r2SCAN+rVV10 gives C₆H₄O₂NCl in P1̄ a hole mass 21° off the (010) normal of 6.2 mₑ, an effective hole mass 10° away from the [011] direction of 10 mₑ and an effective hole mass 22° away from the [101̄] direction of 39 mₑ.
r2SCAN gives CuV₂O₆ in C2/c a hole effective mass at 2 degrees from the crystallographic c direction of 21 mₑ, a hole effective mass at 2° from the normal to the bc plane of 27 mₑ and a hole effective mass along [010] of 33 mₑ.
r2SCAN+rVV10 predicts that Sr₂AgN in R3m has an effective mass of holes in the a–b plane of 0.49 mₑ and a hole effective mass along [001] of 7.2 mₑ.
r2SCAN gives CuPtTeO₆ in C2/c a hole effective mass along [010] of 2.0 mₑ, a hole effective mass at 13 degrees from the direction perpendicular to the ab plane of 2.7 mₑ and an effective mass of holes at 13° to the a-axis of 4.5 mₑ.
r2SCAN gives CsLiSO₃·2H₂O in Cm a hole effective mass at 2 degrees from the crystallographic c direction of 1.8 mₑ, a hole effective mass at 2° from the normal to the bc plane of 26 mₑ and a hole effective mass along [010] of 44 mₑ.
r2SCAN gives Ce₃PN₅ in I4/mcm an effective mass of holes in the a–b plane of 28 mₑ.
r2SCAN+rVV10 gives C₁₀H₈Cl₂O₃ in Cc a hole effective mass along [010] of 1.9 mₑ and a hole effective mass at 2 degrees from the crystallographic c direction of 20 mₑ.
r2SCAN gives NaTiVS₄ in Cm a hole effective mass along [010] of 0.56 mₑ, a hole effective mass at 11 degrees from the crystallographic c direction of 2.9 mₑ and a hole effective mass at 11° from the normal to the bc plane of 5.1 mₑ.
r2SCAN predicts that BaNb₂V₂O₁₁ in R3̄m has an effective mass of holes in the a–b plane of 1.5 mₑ.
r2SCAN predicts that Ca₃MgO₄ in P4/mmm has an effective mass of holes in the a–b plane of 1.3 mₑ and a hole effective mass along [001] of 3.0 mₑ.
r2SCAN gives CuInZrS3 in Cmcm a hole effective mass along [010] of 0.40 mₑ, a hole effective mass along [001] of 0.42 mₑ and an a-axis hole mass mh,a of 1.2 mₑ.
r2SCAN+U predicts that Na3Fe2O6 in C2 has a hole effective mass along [010] of 5.1 mₑ, a hole effective mass at 2° from the normal to the bc plane of 11 mₑ and a hole effective mass at 2 degrees from the crystallographic c direction of 16 mₑ.
r2SCAN+rVV10 predicts that RbKIn₂Br₄ in P2/m has an a-axis hole mass mh,a of 3.4 mₑ, a hole effective mass along [010] of 4.1 mₑ and a mh* (⊥ ab plane) of 6.1 mₑ.
r2SCAN+U predicts that LiW₆CCl₁₈ in P1 has a hole effective mass at 9° from the normal to the bc plane of 20 mₑ and an effective mass of holes at 9° to the b-axis of 42 mₑ.
r2SCAN+rVV10 gives CsNaTlBr₃ in P2₁/m a hole effective mass along [010] of 1.8 mₑ, an a-axis hole mass mh,a of 3.9 mₑ and a mh* (⊥ ab plane) of 15 mₑ.
r2SCAN+rVV10 predicts that RbAgScCl₆ in C2 has a hole effective mass along [010] of 2.4 mₑ and an a-axis hole mass mh,a of 15 mₑ.
r2SCAN+rVV10 gives C₈H₁₂HgN₂S₂ in C2/c a hole effective mass along [101] of 0.46 mₑ, a hole effective mass along [010] of 14 mₑ and an effective hole mass 7° away from the [101̄] direction of 15 mₑ.
r2SCAN+rVV10 gives RbPb2NpCl8 in Pmmm a hole effective mass along [010] of 6.1 mₑ.
r2SCAN predicts that In₂WO₆ in P2₁2₁2₁ has an a-axis hole mass mh,a of 4.4 mₑ, a hole effective mass along [001] of 6.7 mₑ and a hole effective mass along [010] of 7.5 mₑ.
r2SCAN+rVV10 gives RbKNaBr₃ in P2₁/m an a-axis hole mass mh,a of 0.56 mₑ.
r2SCAN gives TlVO₂F₂ in P2₁/m a hole effective mass along [010] of 0.69 mₑ, a hole effective mass at 10° from the normal to the bc plane of 3.3 mₑ and a hole effective mass at 10 degrees from the crystallographic c direction of 8.8 mₑ.
r2SCAN+rVV10 gives C₁₂H₁₂Cl₂CuN₈O₈ in C2/m a hole effective mass along [010] of 1.2 mₑ and an a-axis hole mass mh,a of 2.2 mₑ.
r2SCAN gives Mg₃PN in R3̄c an effective mass of holes in the a–b plane of 0.90 mₑ and a hole effective mass along [001] of 0.25 mₑ.
r2SCAN predicts that Sr₂LaSbO₆ in R3̄ has an effective mass of holes in the a–b plane of 3.4 mₑ and a hole effective mass along [001] of 3.5 mₑ.